Simulation summary

[PBE0-D3(BJ)//ωB97X-D3(BJ)] reactant complex (RC) for TiBr₄ + CH₃CH(CH₃)OH → Ti(CH₃CH(CH₃)O)Br₃ + HBr (protolysis, gas phase), in the singlet electronic state (remark: not checked against measurements): ΔH_298 with respect to the isolated reactants = -51.1 kJ mol⁻¹
[PBE0-D3(BJ)//ωB97X-D3(BJ)] reactant complex of the gas-phase reaction MoO2Br2 + Si(OH)(OSiH3)3 → MoO2(OSi(OSiH3)3)Br + HBr, singlet; second reactant: a molecular model of a lone silanol; surface modeled: silica (remark: not checked against measurements): ΔH_298 with respect to the isolated reactants = -44.0 kJ mol⁻¹
[PBE0-D3(BJ)//ωB97X-D3(BJ)] reactant complex of the gas-phase abstraction Cu(acac)2 + OH → Cu(CH3C(O)CHC(CH2)O)(acac) + H2O, triplet; acac: acetylacetonate (remark: not checked against measurements): ΔH_298 with respect to the isolated reactants = -50.5 kJ mol⁻¹
[ωB97M-V//ωB97X-D3(BJ)] reactant complex of the gas-phase ligand exchange CoCp2 + AlCl3 → CoCpCl + AlCpCl2, S = 1/2 (remark: not checked against measurements): ΔH_298 with respect to the isolated reactants = -84.2 kJ mol⁻¹
[PBE0-D3(BJ)//ωB97X-D3(BJ)] reactant complex for gas-phase oxidative addition of CH₃OH to W(CO)₅ to give WH(CH₃O)(CO)₅, in the singlet electronic state (remark: not checked against measurements): ΔH_298 with respect to the isolated reactants = -97.4 kJ mol⁻¹
[PW6B95-D3(BJ)//ωB97X-D3(BJ)] the product complex of the gas-phase ligand exchange NbBr5 + Zn(C2H5)2 → Nb(C2H5)Br4 + Zn(C2H5)Br, singlet (remark: not checked against measurements): ΔH_298 with respect to the isolated reactants = -128.4 kJ mol⁻¹
[ωB97M-V//ωB97X-D3(BJ)] reactant complex of the gas-phase reaction MoO2Br2 + SiH(OSiH3)3 → MoO2(Si(OSiH3)3)Br + HBr, singlet; second reactant: a molecular model of a hydride; surface modeled: silica (remark: not checked against measurements): ΔH_298 with respect to the isolated reactants = -32.4 kJ mol⁻¹
[PBE0-D3(BJ)//ωB97X-D3(BJ) (ωB97X-V for some structures)] product complex of the gas-phase ligand exchange Mo(N(CH3)2)4 + BH3 → MoH(N(CH3)2)3 + BH2N(CH3)2, in the singlet electronic state (remark: not checked against measurements): ΔH_298 with respect to the isolated reactants = -154.7 kJ mol⁻¹
[PW6B95-D3(BJ)//ωB97X-D3(BJ)] the reactant complex of the gas-phase insertion PtCl2(CO)2 + SiF2 → Pt(SiClF2)Cl(CO)2, singlet (remark: not checked against measurements): ΔH_298 with respect to the isolated reactants = -30.6 kJ mol⁻¹
[ωB97M-V//ωB97X-D3(BJ)] exit-channel complex of the gas-phase MoOF₄ + SiH₃ → MoOF₃ + SiH₃F abstraction, S = 1/2 (remark: not checked against measurements): ΔH_298 with respect to the isolated reactants = -274.1 kJ mol⁻¹
[r²SCAN-D4//ωB97X-D3(BJ)] reactant complex for gas-phase oxidative addition of CH₃CH₂I to RhCl(PF₃) to give Rh(C₂H₅)ClI(PF₃), triplet spin state (remark: not checked against measurements): ΔH_298 with respect to the isolated reactants = -84.4 kJ mol⁻¹
[PBE0-D3(BJ)//ωB97X-D3(BJ)] product complex of the gas-phase silylation Ir(Me-amd)(CO)2 + SiH4 → Ir(SiH3)(CO)2 + HMe-amd, singlet; HMe-amd: N,N'-dimethylacetamidine, Me-amd: N,N'-dimethylacetamidinate (remark: not checked against measurements): ΔH_298 with respect to the isolated reactants = -69.5 kJ mol⁻¹
[PBE0-D3(BJ)//ωB97X-D3(BJ)] entrance complex for the MoOF₃ + SiH₃F abstraction channel of the gas-phase MoOF₄ + SiH₃ reaction, S = 1/2 (remark: not checked against measurements): ΔH_298 with respect to the isolated reactants = -18.6 kJ mol⁻¹
[PW6B95-D3(BJ)//ωB97X-D3(BJ)] oxidative-addition intermediate in the homogeneous gas reaction between CuI and H₂ that produces CuH₂I, in the singlet state, with the new bonds and those yet to be cleaved (remark: not checked against measurements): ΔH_298 with respect to the isolated reactants = -50.1 kJ mol⁻¹
[PBE0-D3(BJ)//ωB97X-D3(BJ)] intermediate of the gas-phase ligand exchange Cu(iPr-amd) + BH3 → CuH + BH2N(C(CH3)(NCH(CH3)2))(CH(CH3)2), singlet, with both the old and the new bonds; iPr-amd: N,N'-diisopropylacetamidinate (remark: not checked against measurements): ΔH_298 with respect to the isolated reactants = -270.2 kJ mol⁻¹
[PBE0-D3(BJ)//ωB97X-D3(BJ)] reactant complex of the gas-phase abstraction Rh(acac)(cod) + H → Rh(CH3C(O)CHC(CH2)O)(cod) + H2, doublet; acac: acetylacetonate, cod: 1,5-cyclooctadiene (remark: not checked against measurements): ΔH_298 with respect to the isolated reactants = -89.7 kJ mol⁻¹
[PW6B95-D3(BJ)//ωB97X-D3(BJ)] an intermediate of the gas-phase ligand exchange MoH2Cp2 + AlCl3 → MoH2CpCl + AlCpCl2, singlet, with both the old and the new bonds (remark: not checked against measurements): ΔH_298 with respect to the isolated reactants = 31.3 kJ mol⁻¹
[PW6B95-D3(BJ)//ωB97X-D3(BJ)] precursor complex in the gas-phase ligand metathesis of Al(CH₃)₂Cl with SiH₂Cl₂ giving Al(CH₃)Cl₂ and SiH₂ClCH₃, in the singlet electronic state (remark: not checked against measurements): ΔH_298 with respect to the isolated reactants = -33.8 kJ mol⁻¹
[PW6B95-D3(BJ)//ωB97X-D3(BJ)] gas-phase B(CH₃)₃ + AlH₃ ligand-exchange product complex before dissociation into BH(CH₃)₂ and AlH₂(CH₃), in the singlet electronic state (remark: not checked against measurements): ΔH_298 with respect to the isolated reactants = -118.0 kJ mol⁻¹
[PBE0-D3(BJ)//ωB97X-D3(BJ)] reactant complex of the gas-phase reaction HfCp2Cl2 + SiH3OSiOSiH3 → Hf(SiCl(OSiH3)2)Cp2Cl, singlet; second reactant: a molecular model of a twofold Si, which is a silylene; surface modeled: silica (remark: not checked against measurements): ΔH_298 with respect to the isolated reactants = -33.3 kJ mol⁻¹
[ωB97M-V//ωB97X-D3(BJ)] intermediate of the gas-phase silylation Rh(C2H4)2Cp + SiH4 → Rh(C2H4)2(SiH3) + CpH, singlet spin state, its reacting bonds limited to the old rhodium–carbon and the new rhodium–silicon (remark: not checked against measurements): ΔH_298 with respect to the isolated reactants = 83.4 kJ mol⁻¹
[r²SCAN-D4//ωB97X-D3(BJ)] exit-channel complex of the gas-phase WCl₅ + Si(NH₂)₄ → W(NH₂)Cl₄ + SiCl(NH₂)₃ reaction, doublet; second reactant: a molecular model of an amino group; surface modeled: silicon nitride (remark: not checked against measurements; strong spin-orbit coupling is left out): ΔH_298 with respect to the isolated reactants = -137.0 kJ mol⁻¹
[ωB97M-V//ωB97X-D3(BJ)] product complex of the gas-phase protolysis Rh(CH2CHCHCH2)Cp + N2H4 → Rh(CH2CHCHCH2)(NH2NH) + CpH, in the singlet electronic state (remark: not checked against measurements): ΔH_298 with respect to the isolated reactants = 95.2 kJ mol⁻¹
[ωB97M-V//ωB97X-D3(BJ)] the reactant complex of the gas-phase oxidative addition Ru(dmbd)(CO)2 + CH3OH → RuH(CH3O)(dmbd)(CO)2, singlet; dmbd: 2,3-dimethylbutadiene (remark: not checked against measurements): ΔH_298 with respect to the isolated reactants = -69.5 kJ mol⁻¹
[PW6B95-D3(BJ)//ωB97X-D3(BJ)] reactant complex of the gas-phase reaction Hf(CH3O)3Cp + SiH3OH → Hf(OSiH3)(CH3O)3 + CpH, singlet; second reactant: a molecular model of a lone silanol, in its smallest model; surface modeled: silica (remark: not checked against measurements): ΔH_298 with respect to the isolated reactants = -48.6 kJ mol⁻¹
[PBE0-D3(BJ)//ωB97X-D3(BJ)] entrance complex for the Rh(PF₃)₂ + CH₃Cl abstraction channel of the gas-phase RhCl(PF₃)₂ + CH₃ reaction, S = 1/2 (remark: not checked against measurements): ΔH_298 with respect to the isolated reactants = -109.1 kJ mol⁻¹
[PW6B95-D3(BJ)//ωB97X-D3(BJ) (ωB97X-V for some structures)] reactant complex of the gas-phase oxidative addition Ru(cymene) + NH3 → RuH(cymene)(NH2), triplet; cymene: p-cymene (remark: not checked against measurements): ΔH_298 with respect to the isolated reactants = -88.7 kJ mol⁻¹
[PBE0-D3(BJ)//ωB97X-D3(BJ)] an intermediate of the gas-phase ligand exchange Al(CH3CH(CH3)O)(CH3)2 + AlH3 → AlH(CH3CH(CH3)O)(CH3) + AlH2(CH3), singlet, with both the old and the new bonds (remark: not checked against measurements): ΔH_298 with respect to the isolated reactants = -115.3 kJ mol⁻¹
[PBE0-D3(BJ)//ωB97X-D3(BJ)] gas-phase InF₃ + SiH₂Cl₂ ligand-exchange product complex before dissociation into InClF₂ and SiH₂ClF, in the singlet electronic state (remark: not checked against measurements): ΔH_298 with respect to the isolated reactants = -163.6 kJ mol⁻¹
[ωB97M-V//ωB97X-D3(BJ)] the product complex of the gas-phase protolysis Al(N(CH3)2)3 + HCOOH → Al(N(CH3)2)2(HCOO) + HN(CH3)2, singlet (remark: not checked against measurements): ΔH_298 with respect to the isolated reactants = -210.2 kJ mol⁻¹
[r²SCAN-D4//ωB97X-D3(BJ)] the reactant complex of the gas-phase insertion NbCl5 + SiF2 → Nb(SiClF2)Cl4, singlet (remark: not checked against measurements): ΔH_298 with respect to the isolated reactants = -39.6 kJ mol⁻¹
[ωB97M-V//ωB97X-D3(BJ)] the reactant complex of the gas-phase abstraction NiCl2 + CH3 → NiCl + CH3Cl, doublet (remark: not checked against measurements; spin-contaminated): ΔH_298 with respect to the isolated reactants = -108.6 kJ mol⁻¹